crystal  symmetry  method  result
cubic HfZrMnIr  F-43m  r²SCAN  intraband plasma frequency 2.89 eV; square root of the mean-square Fermi velocity 5.45 ×10⁵ m/s; ρλ 34.7 ×10⁻¹⁶ Ω m²
hexagonal CoAl6Ge2  P-62m  r²SCAN  intraband plasma frequency 4.90 eV; square root of the mean-square Fermi velocity 9.25 ×10⁵ m/s; ρλ 19.4 ×10⁻¹⁶ Ω m²; smallest intraband plasma frequency 3.79 eV; maximum plasma frequency 6.60 eV; product of bulk resistivity and mean free path (ρ0λ) along the optimal axis 11.2 ×10⁻¹⁶ Ω m²